r²SCAN gives Hf3TiZn4 [Im-3m] (remark: doubtful: the cell and its end members may not have kept one structure) a mixing enthalpy with respect to P4/mmm TiZn and P4/mmm HfZn of 20.79 meV atom⁻¹.